PBEsol predicts that FrAg₃S₂ (No. 164) has a mean atomic volume of 31 Å³/atom. r2SCAN predicts that ZrCu₂Ni₂Ga (No. 44) (under biaxial strain of +1% in the (001) plane) has a cell parameter a of 4.799 Å, a lattice parameter b of 4.954 Å, a unit-cell edge length c of 6.711 Å, a theoretical density of 8.440 g/cm³, a mean nearest-neighbor separation of 2.516 Å and a min. Ga–1NN distance of 2.758 Å. vdW-DF-cx predicts that TaHfS3Se (P3m1) has a calculated band gap of 0.0 eV. PBEsol predicts that NbTi₂InB (No. 123) has an average DOS within approximately ±0.2 eV of the Fermi level of 0.750 states/eV per atom, a polycrystalline shear modulus in the Voigt-Reuss-Hill approximation of 82.94 GPa, an E_Hill of 209.7 GPa, a c11 of 291.9 GPa, a c12 of 66.07 GPa and a c13 of 73.24 GPa.